Computed values

Task: estimate the transition-state theory on rev-vdW-DF2//r2SCAN+rVV10 result for the reaction O-H* + HfCpCl3 → O-Hf(C5H5)Cl2* + HCl (HfCpCl3 = trichloro(cyclopentadienyl)hafnium) at a full inhibitor layer of (dimethylamino)trimethylsilane (bound by SiMe3(NMe2) + H* → SiC3H9* + C2H7N; 2.8 per nm²) on amorphous SiO<sub>2</sub> with 4.1×10¹⁴ OH/cm² (10 Pa gas pressure, 1.45 nm² cell) (remark: not checked against measurements; one patch of a glass that a learned potential made; the slab has a lower form; with estimated vibrations).
Answer: log10 of the net turnover frequency in s⁻¹ at 150 °C, neglecting competing reactions -23.1, log10 of the net turnover frequency in s⁻¹ at 250 °C, neglecting competing reactions -19.2 and log10 of the net turnover frequency in s⁻¹ at 350 °C, neglecting competing reactions -16.5